{"compound": "sublimation 1/2 Hf2(C7H17N2O)2(OiPr)6(s) → HfC16H38N2O4(g) (C7H17N2O has SMILES CN(C)CC([O-])CN(C)C)", "system": "ordered C2/c representation of a disordered molecular crystal, 4-formula-unit primitive cell, hypothetically packed as in the analogous Zr compound", "method": "r2SCAN+rVV10//rev-vdW-DF2", "remark": "the same calculation in rev-vdW-DF2 missed its lab check on differences between like compounds", "E_sub (no ZPE or thermal corrections) [kJ mol⁻¹]": 189.0, "ΔH_sub(298 K) estimated as ΔE_static − 2RT [kJ mol⁻¹]": 184.0}
{"compound": "FeMn2(CO)14 in solid form", "system": "2 formula units per primitive cell of the C2/m molecular crystal", "method": "PBE0-D4//rev-vdW-DF2", "remark": "the same calculation in rev-vdW-DF2 missed its lab check on differences between like compounds", "E_sub (no ZPE or thermal corrections) [kJ mol⁻¹]": 114.8, "heat of sublimation at 298 K [kJ mol⁻¹]": 110.0, "static sublimation energy (D4 dispersion term only) [kJ mol⁻¹]": 125.9}
{"compound": "solid Nd(C5H4SiMe3)3 (C5H4SiMe3 has SMILES C[Si](C)(C)c1cc[cH-]c1)", "system": "molecular solid, Pbca (No. 61), 8 formula units per unit cell", "method": "r2SCAN+rVV10//rev-vdW-DF2", "remark": "the same calculation in rev-vdW-DF2 missed its lab check on differences between like compounds", "E_sub (no ZPE or thermal corrections) [kJ mol⁻¹]": 149.5, "ΔH_sub(298 K) estimated as ΔE_static − 2RT [kJ mol⁻¹]": 144.6}
{"compound": "solid Cr(C11H10)(CO)3 (C11H10 has SMILES C1=CC2CC1c1ccccc12)", "system": "molecular crystal, Pna2₁ symmetry, Z = 4 per primitive cell", "method": "r2SCAN-D4//rev-vdW-DF2", "remark": "the same calculation in rev-vdW-DF2 missed its lab check on differences between like compounds", "E_sub (no ZPE or thermal corrections) [kJ mol⁻¹]": 111.5, "heat of sublimation at 298 K [kJ mol⁻¹]": 105.4, "static sublimation energy (D4 dispersion term only) [kJ mol⁻¹]": 61.0}
{"compound": "solid Ru(C3H9O3P)4H2 (C3H9O3P has SMILES COP(OC)OC)", "system": "molecular crystal, space group P-1, 6 formula units per primitive cell", "method": "r2SCAN-D4//rev-vdW-DF2", "remark": "the same calculation in rev-vdW-DF2 missed its lab check on differences between like compounds", "E_sub (no ZPE or thermal corrections) [kJ mol⁻¹]": 141.1, "ΔH_sub(298 K) estimated as ΔE_static − 2RT [kJ mol⁻¹]": 136.2, "static sublimation energy (D4 dispersion term only) [kJ mol⁻¹]": 95.8}
{"compound": "solid Ru(C16H20) (C16H20 has SMILES CC(C)(c1ccc[cH-]1)C(C)(C)c1ccc[cH-]1)", "system": "molecular crystal, space group P21/c, 12 formula units per primitive cell", "method": "PBE0-D4//rev-vdW-DF2", "remark": "the same calculation in rev-vdW-DF2 missed its lab check on differences between like compounds", "E_sub (no ZPE or thermal corrections) [kJ mol⁻¹]": 94.1, "ΔH_sub(298 K) estimated as ΔE_static − 2RT [kJ mol⁻¹]": 89.1, "static sublimation energy (D4 dispersion term only) [kJ mol⁻¹]": 102.5}
{"compound": "solid Ca(C13H25N2)2 (C13H25N2 has SMILES CC(=CC(C)=NC(C)(C)C)[N-]C(C)(C)C)", "system": "molecular crystal, space group P21/c, 4 formula units per primitive cell, hypothetical packing copied from the Sr analogue", "method": "rev-vdW-DF2", "remark": "this method missed its lab check on differences between like compounds; this functional's sublimation energies depend on the pseudopotentials", "E_sub (no ZPE or thermal corrections) [kJ mol⁻¹]": 146.9, "ΔH_sub(298 K) estimated as ΔE_static − 2RT [kJ mol⁻¹]": 141.9, "cohesive energy of the crystal relative to unrelaxed molecules [kJ mol⁻¹]": 154.3, "energy of the gas-phase optimised molecule relative to the isolated molecule in its crystal conformation [kJ mol⁻¹]": -7.4}
{"compound": "solid Ti(C12H21Si)2 (C12H21Si has SMILES Cc1c(C)c([Si](C)(C)C)[c-](C)c1C)", "system": "molecular crystal, space group Cmce, 2 formula units per primitive cell", "method": "r2SCAN-D4//rev-vdW-DF2", "remark": "the same calculation in rev-vdW-DF2 missed its lab check on differences between like compounds", "E_sub (no ZPE or thermal corrections) [kJ mol⁻¹]": 104.6, "ΔH_sub(298 K) estimated as ΔE_static − 2RT [kJ mol⁻¹]": 99.7, "static sublimation energy (D4 dispersion term only) [kJ mol⁻¹]": 88.2}
{"compound": "solid Mo(C12H10N3)2(NtBu)2 (C12H10N3 has SMILES c1ccc(N=N[N-]c2ccccc2)cc1)", "system": "4 formula units per primitive cell of the P21/c molecular crystal", "method": "r2SCAN-D4//rev-vdW-DF2", "remark": "the same calculation in rev-vdW-DF2 missed its lab check on differences between like compounds", "E_sub (no ZPE or thermal corrections) [kJ mol⁻¹]": 165.5, "ΔH_sub(298 K) estimated as ΔE_static − 2RT [kJ mol⁻¹]": 160.5, "static sublimation energy (D4 dispersion term only) [kJ mol⁻¹]": 119.0}
{"compound": "solid Li(C12H25Si2)(tmeda) (C12H25Si2 has SMILES C[Si](C)(C)C1=C[C-]([Si](C)(C)C)CCC1)", "system": "molecular crystal, space group Pna21, 4 formula units per primitive cell, an ordered model of a disordered crystal", "method": "r2SCAN+rVV10//rev-vdW-DF2", "remark": "the same calculation in rev-vdW-DF2 missed its lab check on differences between like compounds", "E_sub (no ZPE or thermal corrections) [kJ mol⁻¹]": 128.0, "ΔH_sub(298 K) estimated as ΔE_static − 2RT [kJ mol⁻¹]": 123.0}